Calculated properties

Within DFT-r2SCAN, PtIrTeSe3 (Pnma) is found to have a ρ_calc of 8.88 g/cm^3, an E_hull (compound itself excluded from the hull) of 27 meV atom⁻¹ and a cohesive energy of 4.18 eV atom⁻¹. Within DFT-r2SCAN, W4Fe5B6 (P4/mbm) is found to have a ρ_calc of 11.92 g/cm^3, an E_hull (compound itself excluded from the hull) of 11 meV atom⁻¹, a cohesive energy of 6.48 eV atom⁻¹ and a D(E_F) of 0.31 per eV per atom. Ca2AuIn8 (P4/mmm) was studied in DFT-r2SCAN, where its ρ_calc equals 7.17 g/cm^3, its E_hull (compound itself excluded from the hull) equals 35 meV atom⁻¹, its cohesive energy equals 2.81 eV atom⁻¹ and its D(E_F) equals 0.40 per eV per atom. Within r2SCAN+rVV10, K2AsP (P212121) is found to have a ρ_calc of 2.66 g/cm^3, an E_hull (compound itself excluded from the hull) of 8 meV atom⁻¹ and a cohesive energy of 2.68 eV atom⁻¹. Within r2SCAN+rVV10, Ag3CdIn4 (Amm2) is found to have a ρ_calc of 8.86 g/cm^3, an E_hull (compound itself excluded from the hull) of 79 meV atom⁻¹, a cohesive energy of 2.64 eV atom⁻¹ and a D(E_F) of 0.32 per eV per atom. orthorhombic tin monosulfide (Pnma) was studied in r2SCAN+D4, where its ρ_calc equals 4.77 g/cm^3 and its E_hull (compound itself excluded from the hull) equals 34 meV atom⁻¹. As measured, it has a density of 5.22 g/cm³ (orthorhombic, 298 K). Cs2Tl2NiSn2Te9 (Fmmm) was studied in r2SCAN+rVV10, where its ρ_calc equals 6.24 g/cm^3, its E_hull (compound itself excluded from the hull) equals 64 meV atom⁻¹ and its cohesive energy equals 2.98 eV atom⁻¹. LiNbO3-type magnesium titanate was studied in DFT-r2SCAN, where its ρ_calc equals 3.92 g/cm^3, its E_hull (compound itself excluded from the hull) equals 21 meV atom⁻¹ and its cohesive energy equals 6.20 eV atom⁻¹. Experimentally, MgTiO3 (hexagonal, R-3) has a density of 3.91 g/cm³. KAg2SbS4 (I-42m) was studied in DFT-r2SCAN, where its ρ_calc equals 4.13 g/cm^3, its E_hull (compound itself excluded from the hull) equals -1 meV atom⁻¹ and its cohesive energy equals 3.11 eV atom⁻¹. Within r2SCAN+U, Na2CuTiO4 (P-1) is found to have a ρ_calc of 4.28 g/cm^3 and an E_hull (compound itself excluded from the hull) of 30 meV atom⁻¹. Within DFT-r2SCAN, Na4MgWO6 (C2) is found to have a ρ_calc of 4.87 g/cm^3, an E_hull (compound itself excluded from the hull) of 14 meV atom⁻¹ and a cohesive energy of 4.88 eV atom⁻¹. Cr3Re2C4 (R3m) was studied in DFT-r2SCAN, where its ρ_calc equals 11.33 g/cm^3, its E_hull (compound itself excluded from the hull) equals 114 meV atom⁻¹, its cohesive energy equals 6.14 eV atom⁻¹ and its D(E_F) equals 0.45 per eV per atom. Zr5Mo (C2/m) was studied in DFT-r2SCAN, where its ρ_calc equals 7.03 g/cm^3, its E_hull (compound itself excluded from the hull) equals 61 meV atom⁻¹, its cohesive energy equals 5.64 eV atom⁻¹ and its D(E_F) equals 1.06 per eV per atom. Within r2SCAN+rVV10, BiGaGe2Te6 (R3) is found to have a ρ_calc of 6.26 g/cm^3, an E_hull (compound itself excluded from the hull) of 31 meV atom⁻¹ and a cohesive energy of 3.05 eV atom⁻¹. KNiH3 (Pm-3m) was studied in DFT-r2SCAN, where its ρ_calc equals 3.43 g/cm^3, its E_hull (compound itself excluded from the hull) equals 160 meV atom⁻¹ and its cohesive energy equals 2.61 eV atom⁻¹. LiTc6Ir (P-6m2) was studied in DFT-r2SCAN, where its ρ_calc equals 11.80 g/cm^3, its cohesive energy equals 5.80 eV atom⁻¹ and its D(E_F) equals 0.483 per eV per atom.